compound & system & functional & shortest K-S distance [Å] \\
\hline
one K atom on free-standing monolayer 1H-TaS2 with one S vacancy in the upper face & where it lands from above & rev-vdW-DF2 & 3.59 \\